Calculated properties

[AMSET without the carriers' screening of phonons (r²SCAN's bands fitted to HSE06's, with spin-orbit coupling)] rhombohedral ZnInPSe (R3m, No. 160): ratio of POP to total scattering rate for holes in the pristine crystal at T = 600 K = 94 %, best-to-worst-axis S²σ ratio at 600 K from AMSET, at the hole concentration that maximises the best-axis S²σ = 1.4, AMSET best-axis power factor S²σ at optimal hole doping at 600 K = 20.0 μW/(cm K²), AMSET electrical conductivity at 600 K for a hole concentration of 10¹⁹ cm⁻³ = 34 S/cm, hole mobility at p = 10¹⁹ cm⁻³ and 600 K (AMSET) = 21 cm² V⁻¹ s⁻¹
[AMSET without the carriers' screening of phonons (r²SCAN's bands fitted to HSE06's, with spin-orbit coupling)] hexagonal aluminum monoselenide (P6_3/mmc, No. 194): ratio of POP to total scattering rate for holes in the pristine crystal at T = 600 K = 79 %, best-to-worst-axis S²σ ratio at 600 K from AMSET, at the hole concentration that maximises the best-axis S²σ = 5.2, AMSET best-axis power factor S²σ at optimal hole doping at 600 K = 16.5 μW/(cm K²), AMSET electrical conductivity at 600 K for a hole concentration of 10¹⁹ cm⁻³ = 27 S/cm, hole mobility at p = 10¹⁹ cm⁻³ and 600 K (AMSET) = 17 cm² V⁻¹ s⁻¹
[AMSET without the carriers' screening of phonons (r²SCAN's bands fitted to HSE06's, with spin-orbit coupling)] rhombohedral HgZnSeS (R3m, No. 160): ratio of POP to total scattering rate for holes in the pristine crystal at T = 600 K = 94 %, best-to-worst-axis S²σ ratio at 600 K from AMSET, at the hole concentration that maximises the best-axis S²σ = 1.1, AMSET best-axis power factor S²σ at optimal hole doping at 600 K = 14.3 μW/(cm K²), AMSET electrical conductivity at 600 K for a hole concentration of 10¹⁹ cm⁻³ = 16 S/cm, hole mobility at p = 10¹⁹ cm⁻³ and 600 K (AMSET) = 10 cm² V⁻¹ s⁻¹
[AMSET without the carriers' screening of phonons (r²SCAN's bands fitted to HSE06's, with spin-orbit coupling)] tetragonal ZnIn2SnP4 (I-42m, No. 121): ratio of POP to total scattering rate for holes in the pristine crystal at T = 600 K = 89 %, best-to-worst-axis S²σ ratio at 600 K from AMSET, at the hole concentration that maximises the best-axis S²σ = 1.0, AMSET best-axis power factor S²σ at optimal hole doping at 600 K = 44.4 μW/(cm K²), AMSET electrical conductivity at 600 K for a hole concentration of 10¹⁹ cm⁻³ = 69 S/cm, hole mobility at p = 10¹⁹ cm⁻³ and 600 K (AMSET) = 43 cm² V⁻¹ s⁻¹
[AMSET without the carriers' screening of phonons (r²SCAN's bands fitted to HSE06's, with spin-orbit coupling)] cubic RhSbTe (P2_13, No. 198): ratio of POP to total scattering rate for holes in the pristine crystal at T = 600 K = 83 %, best-to-worst-axis S²σ ratio at 600 K from AMSET, at the hole concentration that maximises the best-axis S²σ = 1.0, AMSET best-axis power factor S²σ at optimal hole doping at 600 K = 129.4 μW/(cm K²), AMSET electrical conductivity at 600 K for a hole concentration of 10¹⁹ cm⁻³ = 259 S/cm, hole mobility at p = 10¹⁹ cm⁻³ and 600 K (AMSET) = 162 cm² V⁻¹ s⁻¹
[AMSET without the carriers' screening of phonons (r²SCAN's bands fitted to HSE06's, with spin-orbit coupling)] Ga3AlSe4 (P63mc): ratio of POP to total scattering rate for holes in the pristine crystal at T = 600 K = 81 %, best-to-worst-axis S²σ ratio at 600 K from AMSET, at the hole concentration that maximises the best-axis S²σ = 3.8, AMSET best-axis power factor S²σ at optimal hole doping at 600 K = 14.3 μW/(cm K²), AMSET electrical conductivity at 600 K for a hole concentration of 10¹⁹ cm⁻³ = 34 S/cm, hole mobility at p = 10¹⁹ cm⁻³ and 600 K (AMSET) = 21 cm² V⁻¹ s⁻¹
[AMSET without the carriers' screening of phonons (r²SCAN's bands fitted to HSE06's, with spin-orbit coupling)] tetragonal CuMg2GaTe4 (I-42m, No. 121): ratio of POP to total scattering rate for holes in the pristine crystal at T = 600 K = 96 %, best-to-worst-axis S²σ ratio at 600 K from AMSET, at the hole concentration that maximises the best-axis S²σ = 1.1, AMSET best-axis power factor S²σ at optimal hole doping at 600 K = 14.6 μW/(cm K²), AMSET electrical conductivity at 600 K for a hole concentration of 10¹⁹ cm⁻³ = 34 S/cm, hole mobility at p = 10¹⁹ cm⁻³ and 600 K (AMSET) = 21 cm² V⁻¹ s⁻¹
[AMSET without the carriers' screening of phonons (r²SCAN's bands fitted to HSE06's, with spin-orbit coupling)] β-NaFeO2-type lithium indium sulfide: ratio of POP to total scattering rate for holes in the pristine crystal at T = 600 K = 93 %, best-to-worst-axis S²σ ratio at 600 K from AMSET, at the hole concentration that maximises the best-axis S²σ = 1.7, AMSET best-axis power factor S²σ at optimal hole doping at 600 K = 7.3 μW/(cm K²), AMSET electrical conductivity at 600 K for a hole concentration of 10¹⁹ cm⁻³ = 4 S/cm, hole mobility at p = 10¹⁹ cm⁻³ and 600 K (AMSET) = 3 cm² V⁻¹ s⁻¹
[AMSET without the carriers' screening of phonons (r²SCAN's bands fitted to HSE06's, with spin-orbit coupling)] triclinic Cu2GaAlSeS3 (P1, No. 1): ratio of POP to total scattering rate for holes in the pristine crystal at T = 600 K = 97 %, best-to-worst-axis S²σ ratio at 600 K from AMSET, at the hole concentration that maximises the best-axis S²σ = 1.1, AMSET best-axis power factor S²σ at optimal hole doping at 600 K = 18.2 μW/(cm K²), AMSET electrical conductivity at 600 K for a hole concentration of 10¹⁹ cm⁻³ = 18 S/cm, hole mobility at p = 10¹⁹ cm⁻³ and 600 K (AMSET) = 11 cm² V⁻¹ s⁻¹
[AMSET without the carriers' screening of phonons (r²SCAN's bands fitted to HSE06's, with spin-orbit coupling)] monoclinic RbAgHfTe3 (P2_1/m, No. 11): ratio of POP to total scattering rate for holes in the pristine crystal at T = 600 K = 97 %, best-to-worst-axis S²σ ratio at 600 K from AMSET, at the hole concentration that maximises the best-axis S²σ = 132.8, AMSET best-axis power factor S²σ at optimal hole doping at 600 K = 11.6 μW/(cm K²), AMSET electrical conductivity at 600 K for a hole concentration of 10¹⁹ cm⁻³ = 27 S/cm, hole mobility at p = 10¹⁹ cm⁻³ and 600 K (AMSET) = 17 cm² V⁻¹ s⁻¹
[AMSET without the carriers' screening of phonons (r²SCAN's bands fitted to HSE06's, with spin-orbit coupling)] triclinic AGGS (P1, No. 1): ratio of POP to total scattering rate for holes in the pristine crystal at T = 600 K = 91 %, best-to-worst-axis S²σ ratio at 600 K from AMSET, at the hole concentration that maximises the best-axis S²σ = 14.5, AMSET best-axis power factor S²σ at optimal hole doping at 600 K = 1.7 μW/(cm K²), AMSET electrical conductivity at 600 K for a hole concentration of 10¹⁹ cm⁻³ = 1 S/cm, hole mobility at p = 10¹⁹ cm⁻³ and 600 K (AMSET) = 0.0 cm² V⁻¹ s⁻¹
[AMSET without the carriers' screening of phonons (r²SCAN's bands fitted to HSE06's, with spin-orbit coupling)] monoclinic Hg2Zn2TeS3 (C2, No. 5): ratio of POP to total scattering rate for holes in the pristine crystal at T = 600 K = 96 %, best-to-worst-axis S²σ ratio at 600 K from AMSET, at the hole concentration that maximises the best-axis S²σ = 1.3, AMSET best-axis power factor S²σ at optimal hole doping at 600 K = 9.0 μW/(cm K²), AMSET electrical conductivity at 600 K for a hole concentration of 10¹⁹ cm⁻³ = 17 S/cm, hole mobility at p = 10¹⁹ cm⁻³ and 600 K (AMSET) = 11 cm² V⁻¹ s⁻¹
[AMSET without the carriers' screening of phonons (r²SCAN's bands fitted to HSE06's, with spin-orbit coupling)] monoclinic Bi3Se4Br (C2/m, No. 12): ratio of POP to total scattering rate for holes in the pristine crystal at T = 600 K = 95 %, best-to-worst-axis S²σ ratio at 600 K from AMSET, at the hole concentration that maximises the best-axis S²σ = 8.9, AMSET best-axis power factor S²σ at optimal hole doping at 600 K = 7.3 μW/(cm K²), AMSET electrical conductivity at 600 K for a hole concentration of 10¹⁹ cm⁻³ = 6 S/cm, hole mobility at p = 10¹⁹ cm⁻³ and 600 K (AMSET) = 4 cm² V⁻¹ s⁻¹
[AMSET without the carriers' screening of phonons (r²SCAN's bands fitted to HSE06's, with spin-orbit coupling)] orthorhombic BaTeS3 (Pnma, No. 62): ratio of POP to total scattering rate for holes in the pristine crystal at T = 600 K = 99 %, best-to-worst-axis S²σ ratio at 600 K from AMSET, at the hole concentration that maximises the best-axis S²σ = 2.3, AMSET best-axis power factor S²σ at optimal hole doping at 600 K = 5.5 μW/(cm K²), AMSET electrical conductivity at 600 K for a hole concentration of 10¹⁹ cm⁻³ = 3 S/cm, hole mobility at p = 10¹⁹ cm⁻³ and 600 K (AMSET) = 2 cm² V⁻¹ s⁻¹
[AMSET without the carriers' screening of phonons (r²SCAN's bands fitted to HSE06's, with spin-orbit coupling)] alpha-aluminum oxide (R-3c, No. 167): ratio of POP to total scattering rate for holes in the pristine crystal at T = 600 K = 97 %, best-to-worst-axis S²σ ratio at 600 K from AMSET, at the hole concentration that maximises the best-axis S²σ = 1.6, AMSET best-axis power factor S²σ at optimal hole doping at 600 K = 8.7 μW/(cm K²), AMSET electrical conductivity at 600 K for a hole concentration of 10¹⁹ cm⁻³ = 3 S/cm, hole mobility at p = 10¹⁹ cm⁻³ and 600 K (AMSET) = 2 cm² V⁻¹ s⁻¹
[AMSET without the carriers' screening of phonons (r²SCAN's bands fitted to HSE06's, with spin-orbit coupling)] Rb2Sn2O3 (R-3m): ratio of POP to total scattering rate for holes in the pristine crystal at T = 600 K = 100 %, best-to-worst-axis S²σ ratio at 600 K from AMSET, at the hole concentration that maximises the best-axis S²σ = 1.3, AMSET best-axis power factor S²σ at optimal hole doping at 600 K = 2.1 μW/(cm K²), AMSET electrical conductivity at 600 K for a hole concentration of 10¹⁹ cm⁻³ = 35 S/cm, hole mobility at p = 10¹⁹ cm⁻³ and 600 K (AMSET) = 22 cm² V⁻¹ s⁻¹